DFT results

We ran rVV10 on Al$_{2}$Se$_{2}$S [Cm] and found that its CBM effective mass is 0.23 mₑ. We ran AM05 on Li$_{2}$Cd$_{2}$BrCl$_{5}$ [P1] and found that its CBM effective mass is 0.41 mₑ. We ran PBEsol+D3(BJ) on MgGa4As4Se [R3m] and found that its CBM effective mass is 0.05 mₑ. We ran DFT (PBEsol) on CsBeP [P6$_{3}$/mmc] (remark: doubtful: the gap is so narrow that the bands may be inverted) and found that its CBM effective mass is 0.28 mₑ. We ran r2SCAN meta-GGA on Ba2La2AgAuSe2Te4 [Amm2] and found that its CBM effective mass is 0.70 mₑ. We ran vdW-DF2 on SrCaSn$_{2}$Te$_{3}$S [Pm] and found that its CBM effective mass is 0.29 mₑ. We ran r2SCAN meta-GGA on Sr$_{4}$SnS$_{5}$ [I4/mmm] and found that its CBM effective mass is 0.19 mₑ. We ran SCAN+rVV10 on Al4TeSeS2Br4 [No. 1] (remark: doubtful) and found that its CBM effective mass is 0.47 mₑ.